Computed values

Ge (Fd-3m), ordered substitutional alloy with Zn occupying 1/16 of the Ge sites, charge-neutral Ge15Zn cell with F-43m symmetry, sheared on the (111) plane in the [11-2] direction, remaining stresses relaxed to zero
functional: r2SCAN meta-GGA
true shear stress (at 1.4% shear strain): 0.44 GPa
true shear stress (at 3.5% shear strain): 1.05 GPa
true shear stress (at 7% shear strain): 2.02 GPa
true shear stress (at 10.5% shear strain): 2.99 GPa
true shear stress (at 14% shear strain): 3.81 GPa
true shear stress (at 17.5% shear strain): 4.56 GPa

ligand redistribution HfHCl3(g) + BH3(g) → HfH2Cl2(g) + BH2Cl(g)
functional: collision-limit rate theory on r2SCAN-D4//ωB97X-D3(BJ)
remark: not checked against measurements; no saddle was found, and the real rate may be far lower; the pair may be trapped as a complex
log10 of an upper bound on the rate constant in cm³ molecule⁻¹ s⁻¹ (100 °C, high-pressure limit): -24.4
log10 of an upper bound on the rate constant in cm³ molecule⁻¹ s⁻¹ (200 °C, high-pressure limit): -20.9
log10 of an upper bound on the rate constant in cm³ molecule⁻¹ s⁻¹ (300 °C, high-pressure limit): -18.7
log10 of an upper bound on the rate constant in cm³ molecule⁻¹ s⁻¹ (400 °C, high-pressure limit): -17.1